Formula, Space group, Case, Theory, Remark, Result
surface reaction SiH2I2* → SiH2I* + I* over CoSi(100) (Co/Si termination) at an iPr-amd coverage of 1.3 per nm², -, "1.56 nm² cell, iPr-amd: N,N'-diisopropylacetamidinate", rev-vdW-DF2, not checked against measurements, ΔEr (each adsorbed species calculated separately) -1.04 eV
Hf substituting for one N atom 0.8 Å below the N-terminated (10-11) surface of TaN in the ε phase, -, Hf relaxes off the site, r2SCAN+rVV10 on rescaled rev-vdW-DF2 geometries, the same calculation in rev-vdW-DF2 missed its lab check on pure metals, E_subst(Hf_N) relative to Hf(s) and NH3(g) − 3/2 H2 2.28 eV
"TiF4/C54-TiSi2(111) (Si termination, N(CH3)2 precoverage 3.7 nm⁻²)", -, 1.36 nm² cell, optB88-vdW//rev-vdW-DF2, the same calculation in rev-vdW-DF2 missed its lab check on clean surfaces, E_ads (negative if bound) -0.51 eV; adsorption energy relative to that on the clean surface (positive = destabilized) -0.20 eV
3C-SiC, F-43m, "Mg atom occupying a Si lattice site, net spin 1 μB at charge -1 and 0 μB at charge -2", HISS + one-dimensional multiphonon theory with HSE06 coupling, "such values missed their lab check badly, and real capture can be far faster", "σn (direct multiphonon, 300 K, q = -1) 2.8e-20 cm²"
amorphous SiOₓ with x = 1.75 (modelled as Si40O70), -, "reaction Si-Si + HBr → Si-Br + H-Si of one molecule with one Si-Si bond, at one 2.38 Å bond picked as typical, with the attacked Si bonded to 3 O and 1 Si, and the leaving Si to 3 O and 1 Si at angles of 107°, 108° and 118° to the bond, in the product", r2SCAN+rVV10, the glass is a bond-switching model, partial charge of the attacked silicon from Bader analysis 3.12 e; Bader effective charge of the departing Si atom 3.14 e; Bader charge of the molecule-derived Br -0.68 e; net Bader charge on the transferring H -0.67 e
monoclinic HfO2, -, "In-F pair (In_Hf–F_O), on the O site with 3 Hf neighbours at a mean 2.08 Å, net spin 1 μB at charge -1 and 0 μB at charge -2", hybrid DFT (HSE06), one charge is never the lowest (negative U); it has rearranged away from the named sites; the host also self-traps holes; such energies were too low in their lab check, "Eem^vert (h⁺ capture, initial q = -2) 2.35 eV"
MgO, -, "Zn atom occupying a Mg lattice site, charge +1, spin 1/2, about D2h symmetry, nucleus: O with 5 Mg at 2.09 to 2.11 Å and 1 Zn at 2.13 Å, 2.94 Å from the atom with the most spin, mean of 2 alike", r2SCAN on HSE06 geometries, in a test radical the isotropic part was over 25% off the all-electron value, isotropic ¹⁷O HFCC 0.84 MHz; anisotropic part b of the ¹⁷O hyperfine interaction (A∥ = a_iso + 2b) -3.69 MHz
the gas-phase dissociative electron attachment e⁻ + Se(NH2)(NHtBu) → Se(NHtBu)⁻ + NH2, -, -, r2SCAN-D4//ωB97X-D3(BJ), not checked against measurements, minimum energy thermochemically required for the reaction at 0 K 0.73 eV
amorphous Ga-Zn-O with Ga:Zn = 1:1, -, "Zn atom (bonded to 4 O; 3.62 Å from the defect) at an O vacancy (charge 0; the missing O was bonded to 2 Ga and 2 Zn; nearest metals Ga at 1.2 Å, Ga at 1.6 Å, Zn at 2.4 Å, Zn at 2.4 Å and Zn at 3.4 Å)", HSE06 on r2SCAN geometries, "such values missed their lab check; a learned potential made the glass; the sign means little, as η is near 1", zinc-67 quadrupolar coupling C_Q 12.7 MHz
N_O in amorphous In-Ga-Zn-O (In:Ga:Zn = 4:1:1), -, "at an O site originally bonded to In at 2.05 Å, In at 2.18 Å, In at 2.26 Å, In at 2.46 Å", HSE06 (relaxed in HSE06), "a learned potential made the glass; not checked against measurements, and a related check on crystals missed; one site in one model", "reaction energy for filling the oxygen vacancy with ½N2 (charge state +2 → -1, Fermi level at the CBM, negative if favorable) 2.47 eV"
monoclinic ZrO2, P2_1/c, "La-C pair (La_Zr–C_O), charge +3, at a 3-fold site of O, C1 symmetry, local vibrational mode: the 2nd highest of 3, an asymmetric O-C-O stretch", HSE06 at r2SCAN's lattice, "its lab check passed, but had no case like this; the structure may be metastable in r2SCAN", harmonic frequency 1274 cm⁻¹
Pt(111) surface with a 1/4 ML (2×2) oxygen overlayer in fcc hollow sites, -, "C atom (in C9H15Pt; bonded to 3 C and Pt) of the adsorbed product of the step Pt(MeCp)Me3 → C9H15Pt* + H* (Pt(MeCp)Me3 dissociates at a C-H bond of the ring's methyl), coverage 0.94 per nm²", r2SCAN ΔSCF on r2SCAN+rVV10 geometries, "its lab check passed, but had no case like this; the program warned about the relaxation's electronic state; the product may have lower forms", "C 1s BE (vs. EF, one-point calibration to experiment) 284.44 eV"
gaseous BMe2(OiPr), -, name: isopropoxydimethylborane, binary-encounter-Bethe (BEB) theory on G0W0 levels//ωB97X-D3(BJ), not checked against measurements, Maxwellian electron-impact ionization rate coefficient at Te = 2 eV 2.5e-16 m³/s; Maxwellian electron-impact ionization rate coefficient at Te = 3 eV 2.6e-15 m³/s; Maxwellian electron-impact ionization rate coefficient at Te = 5 eV 2e-14 m³/s; Maxwellian electron-impact ionization rate coefficient at Te = 10 eV 1.2e-13 m³/s
InP, -, "vacancy-Mg pair (Vac_P–Mg_In), charge +1, spin 1/2, about C3v symmetry, nucleus: P with 4 In at 2.55 to 2.56 Å, 6.29 Å from the atom with the most spin, mean of 3 alike", hybrid DFT (HSE06), this charge is never the stable one; the isotropic part lacks core polarization, ³¹P A-tensor principal component of least magnitude 8.72 MHz; median-magnitude eigenvalue of A(³¹P) 8.89 MHz; largest-magnitude principal value of the ³¹P hyperfine tensor 16.9 MHz
SiHCl3 adsorbed on Si-terminated tetragonal MoSi2(112) precovered with 8.1 Cl per nm², -, 1.24 nm² cell, rev-vdW-DF2, the surface itself rearranges; the layer has a lower arrangement that the search missed; may include a further rebuilding of the surface, longest Cl–Si bond in the adsorbed species 2.05 Å; d_Si–H of the adsorbed species 1.48 Å
H2SO4-promoted Si–N hydrolysis of the silicon nitride model cluster Si(OH)3-NH2 in water, -, "3 further explicit waters, etchant at 1 mol/L, its parts already together, associative path", r2SCAN-D4/SMD//B3LYP-D4, this method missed its lab check, "G_rel of the reactant complex (RC) at 25 °C, with the infinitely separated reactants set to zero -30.2 kJ mol⁻¹"
C, Fd-3m, "Ru on a lattice site, charge +1, spin 1/2, about D2d symmetry, nucleus: C with 4 C at 1.54 to 1.56 Å, 2.96 Å from the atom with the most spin, mean of 8 alike", r2SCAN on HSE06 geometries, not a gapped ground state in this method, local spin population from Voronoi analysis 0.001 electrons
Sb2Te3, R-3m, "tetradymite structure, in tension along [2-1-10], other stresses relaxed", optB88-vdW, -, true stress at 1% tensile strain 0.49 GPa; true stress at 2.5% tensile strain 1.17 GPa; true stress at 5% tensile strain 2.21 GPa
HF adsorbed at 0.5 nm⁻² on fluorinated bixbyite Y2O3(111) bearing 3.1 bridge-bonded F per nm², -, "reaction HF(g) → HF(surface, split or whole), 1.94 nm² cell", HSE06//r2SCAN+rVV10, not checked against measurements, average ΔE of reaction over the coverage range from zero to the present coverage -2.07 eV
bare (111)-oriented Ir, -, "band of the C-H stretch of CH3 bonded to N (the higher in wavenumber of 2 such; 2 modes per cell) at the reacting site before the step SiMe3* → SiMe2* + Me* (earlier: SiMe3(NMe2) dissociates at its bond to NMe2), 1.0 nm² cell", DFT-PBEsol, not checked against measurements, infrared band strength per cell for out-of-plane polarisation 14 km/mol
elementary step CH3CH2OH* → CH2CH2OH* + H* on CH2CHCHCH2-covered Ru(0001) with 2.0 preadsorbed CH2CHCHCH2 per nm², -, 1.02 nm² cell, harmonic transition-state theory on RPBE//rev-vdW-DF2, "the reactant is unbound in this method, so this means little", decadic logarithm of the forward rate coefficient in s⁻¹ at 200 °C 1.8; decadic logarithm of the forward rate coefficient in s⁻¹ at 300 °C 3.6; decadic logarithm of the forward rate coefficient in s⁻¹ at 400 °C 4.8
TaC, Fm-3m, Nb atom occupying a Ta lattice site, DFT (r2SCAN), -, net Bader charge of niobium 1.81 e; μ(Nb) 0 μ_B; relaxation volume 0.3 Å³; nearest Nb–C separation 2.25 Å
hexagonal La2O3, -, "Ti atom occupying a La lattice site, net spin 0 μB at charge -1 and 1 μB at charge -2", DD-r2SCAN, the spin is unsure; a lower electronic state was found, mass-weighted atomic displacement between the relaxed -1 and -2 charge states 2.81 amu^½ Å; maximum atomic displacement between charge states -1 and -2 0.32 Å
Si(110) with a monolayer of H (one on each outermost Si atom), -, "etch step (*Si)(*SiH)2Si(OH) + HF(g) → (*SiH)2SiF(OH) + *SiH (HF breaking the Si-Si back bond), 1.25 nm² cell", r2SCAN+rVV10, not checked against measurements, binding energy of the reactant to the surface (negative if bound) -0.45 eV; reaction energy from separated reactants to product -0.96 eV
reaction NiCp(NO)* → Ni(cyclo[CCHCHCHCH])(NO)* + H* on Si-terminated NiSi2(111) precovered with 5.2 I per nm², -, 1.15 nm² cell, RPBE//rev-vdW-DF2, "an adsorbed state may be short-lived; the reactant is unbound in this method, so this means little", activation energy from the adsorbed reactant 1.21 eV
Zn on Si's site near the interface of amorphous SiO2 on amorphous InGaZnO4, -, "0.5 Å into the amorphous SiO2 from interface 2, at a site bonded to 4 O", DFT (r2SCAN), one site in one model; includes a wider rearrangement of the stack; involves a charge at which the stack's own anions bond to each other; not converged with the cell's size; the same calculation in HSE06 missed its lab check, "Et − Ev (0/-1), a-InGaZnO4 0.12 eV"
Cu3Al, Pmmn, "substrate-free layer, 0.84 nm thick, parallel to the (100) plane, with the a axis shorter than b, 4 atomic layers", RPBE on rescaled r2SCAN geometries, not checked against measurements, E − E_bulk per atom at 0 K 0.208 eV per atom; excess energy per unit nominal surface area at 0 K 1.11 J/m^2
Ti5Si3, P6_3/mcm, "randomly located titanium vacancy defects (V_Ti), 6.2 per 100 lattice sites, or 10% of the Ti sites, begun with parallel moments, atoms at rest, averaged over directions", r2SCAN + Kubo-Greenwood on PBEsol geometries, "the host has few or slow carriers, so it may be off severalfold; some moments ended antiparallel, which may not be the lowest order; this functional tends to overestimate metals' moments; relaxed without spin", spin-up residual resistivity (spin parallel to the initial moments) 520 micro-ohm cm; residual resistivity ρ_↓ of the spin channel antiparallel to the initial magnetic moments 520 micro-ohm cm
polar Pca2₁ phase of Hf0.5Zr0.5O2 with 9.38 cat.% Sc and 9.38 cat.% P, -, "stress-free, one quasi-random Hf13Zr13Sc3P3O64 cell", hybrid DFT (HSE06), not checked against measurements, unit-cell dimension a 5.307 Å; cell parameter b 5.016 Å; c lattice parameter 5.065 Å
amorphous In-Ga-Zn oxide (In:Ga:Zn = 2:1:2), -, "O atom (bonded to 1 In, 1 Ga and 1 Zn; 2.76 Å from the defect) at an O vacancy (charge +2; the missing O was bonded to 1 In, 1 Ga and 1 Zn; nearest metals Ga at 1.9 Å, Zn at 2.0 Å, In at 2.6 Å, Ga at 3.3 Å and Ga at 3.3 Å)", HSE06 on r2SCAN geometries, such values missed their lab check; a learned potential made the glass; includes a lasting rearrangement of the glass, ¹⁷O quadrupolar coupling constant C_Q 5.27 MHz
clean bixbyite In2O3(111), -, "reaction InCl3(PMe3)* + PMe3(g) → InCl3(PMe3)2* at a top In atom (originally bonded to 5 O), 1.78 nm² cell", RPBE//r2SCAN+rVV10, not checked against measurements; a state may be metastable, ΔE_rxn for the ligand-uptake step 0.42 eV
amorphous InGaZnO4, -, "O atom (neighbours Ga at 1.85 Å (which has 4 O), Ga at 1.85 Å (3 O), In at 2.14 Å (6 O); 2.84 Å from the defect) at an O vacancy holding one H (charge 0; as H on metal; the missing O was bonded to 1 In, 1 Ga and 2 Zn; nearest metals Ga at 2.0 Å, Zn at 2.2 Å, In at 2.3 Å, Zn at 2.4 Å and In at 3.5 Å)", DFT (r2SCAN), a learned potential made the glass; it may ionize in a larger cell; this form is never the stable one in HSE06, local s spin magnetization inside the PAW sphere 0.006 electrons; on-site p spin magnetisation within the PAW radius 0.036 electrons